First-principles data

Calculations on F2Ho2OSe (P63/m, #176) with r2SCAN meta-GGA (remark: 4f levels left out) yield a theoretical VBM–CBM gap of 3.4 eV.
Calculations on Ni2O6SrTe (R3, #146) with r2SCAN+U shifted to the HSE06 gap yield an ordinary refractive index at 589 nm of 2.05 and a refractive index n_c at 589 nm of 2.06.
Calculations on Y2Se2S (Immm) with r2SCAN+rVV10 yield a m_e* (DOS) of 0.57 m₀, an effective DOS N_c (T = 300 K) of 1.1e+19 per cm³, a gap to the next-higher conduction band of 1.74 eV, a hole mass of 0.50 m₀, a m*_DOS,h of 0.60 m₀ and an effective density of states at the valence band edge at 300 K of 1.2e+19 per cm³.
With r2SCAN+U, we obtain for Ca2MnHfO6 (P21/c) an absolute local spin moment on Mn including SOC of 2.60 μ_B.